{"formula": "InGa6P3As4", "sg": "Cm", "xc": "r2SCAN", "a-axis length [angstrom]": 6.905, "unit-cell parameter b [angstrom]": 3.986, "c [angstrom]": 22.93}